Computed values

[r2SCAN] AlGaN2 (R3m, rhombohedral), neutral N vacancy (V_N) (next to 3 Al and 1 Ga), pure-element reservoirs, 28-atom supercell: defect formation energy = 5.82 eV
[PBEsol] Ba2TiPbO6 (P4mm), neutral F interstitial, 30-atom cell, from the pure elements (remark: doubtful: it includes the strain energy of another functional's geometry): defect formation energy = -0.77 eV
[MACE-MPA-0 (machine-learned potential)] CoIr (R-3m, rhombohedral), neutral Co vacancy (V_Co), in-plane biaxial strain of -1.5%, (0001) orientation (pseudocubic {111}), 32-atom simulation cell, Ir-rich growth conditions (remark: not the ground state): defect formation energy = 1.73 eV
[PBE+D3(BJ)] Mo3WS3Se5 (P3m1, trigonal), neutral antisite S on the Se sublattice (S_Se) (site 5 of 5), pure-element reservoirs, 36-atom supercell: defect formation energy = -0.53 eV
[PW91] TiHfPb2O6 (P4mm, tetragonal), neutral Hf vacancy (V_Hf), pure-element reservoirs, 40-atom supercell (remark: doubtful: it includes the strain energy of another functional's geometry): defect formation energy = 14.54 eV
[PBEsol] tetragonal GeO2, neutral O vacancy (V_O), O-rich case, periodic cell with 24 atoms: defect formation energy = 4.69 eV
[SevenNet-l3i5 (machine-learned potential)] Si2CGe (Cm), neutral C vacancy (site 1 of 3), 36-atom cell, from the pure elements (remark: doubtful: it relaxed to a cell whose proportions differ from the given one's by over 8%): defect formation energy = 0.26 eV
[revPBE+D3(BJ)] LiC (Immm, orthorhombic), neutral antisite Li on the C sublattice (Li_C), C-rich case, periodic cell with 32 atoms (remark: doubtful: it includes the strain energy of another functional's geometry): defect formation energy = 3.78 eV
[PBE] SnSi3Ge4 (R3m, rhombohedral), neutral Sn vacancy (V_Sn), pure-element reservoirs, 32-atom supercell (remark: doubtful: it includes the strain energy of another functional's geometry): defect formation energy = 1.03 eV
[PBE+D3] Al3NO3 (R-3m, rhombohedral), neutral N vacancy (V_N), pure-element reservoirs, 56-atom supercell (remark: doubtful: it includes the strain energy of another functional's geometry): defect formation energy = 6.01 eV
[MACE-MPA-0 (machine-learned potential)] L12 PdAu3 (Pm-3m), neutral Au-on-Pd antisite, 32-atom cell, Au-rich: defect formation energy = -0.04 eV
[PET-OMat-S (machine-learned potential)] CaSb2 (P21/m, monoclinic), neutral Sb vacancy (V_Sb) (8-fold site), Sb-rich case, periodic cell with 24 atoms: defect formation energy = 0.73 eV
[WC] Ti2NbN3 (P-1), neutral Nb vacancy, 24-atom cell, from the pure elements (remark: doubtful: it includes the strain energy of another functional's geometry): defect formation energy = 1.64 eV
[PET-OMat-S (machine-learned potential)] GeSi13 (R3m, rhombohedral), neutral Si vacancy (V_Si) (site 1 of 13), Si-rich case, periodic cell with 42 atoms: defect formation energy = 3.59 eV
[PW91] GeSi2N4 (P21/m, monoclinic), neutral Cu interstitial (Cu_i), pure-element reservoirs, 28-atom supercell (remark: doubtful: it includes the strain energy of another functional's geometry): defect formation energy = 3.91 eV
[WC] Ti2ZrHfO8 (P2, monoclinic), neutral O vacancy (V_O) (site 1 of 4), pure-element reservoirs, 24-atom supercell (remark: doubtful: it includes the strain energy of another functional's geometry): defect formation energy = 5.97 eV
[PET-MAD-S 1.6 (machine-learned potential)] Al3Pd3Sc2 (P-4m2, tetragonal), neutral antisite Al on the Pd sublattice (Al_Pd) (next to 6 Al, 2 Pd and 4 Sc), pure-element reservoirs, 32-atom supercell: defect formation energy = 0.39 eV
[MACE-MPA-0 (machine-learned potential)] Si4GeC3 (P-43m, cubic), neutral Si vacancy (V_Si), pure-element reservoirs, 32-atom supercell: defect formation energy = 0.72 eV
[SevenNet-l3i5 (machine-learned potential)] MgZn2O3 (P3m1), neutral O vacancy (site 5 of 6), 36-atom cell, from the pure elements: defect formation energy = 4.05 eV
[PBEsol] FeLiAs (P4/nmm, tetragonal), neutral Fe vacancy (V_Fe), pure-element reservoirs, 24-atom supercell: defect formation energy = 0.97 eV
[AM05] low cristobalite (SiO2), neutral Si vacancy (V_Si), Si-rich case, periodic cell with 24 atoms (remark: doubtful: it includes the strain energy of another functional's geometry): defect formation energy = 15.64 eV
[LDA] rocksalt NaI, neutral F interstitial (F_i), Na-rich case, periodic cell with 32 atoms (remark: doubtful: it includes the strain energy of another functional's geometry): defect formation energy = -1.86 eV
[LDA] MoWS2Se2 (P1, triclinic), neutral antisite S on the Se sublattice (S_Se) (site 4 of 4), pure-element reservoirs, 24-atom supercell (remark: doubtful: it includes the strain energy of another functional's geometry): defect formation energy = -0.51 eV
[PBEsol] Sn3SiGe4 (P3m1, trigonal), neutral Ge vacancy (V_Ge) (site 3 of 4), pure-element reservoirs, 32-atom supercell (remark: doubtful): defect formation energy = 1.61 eV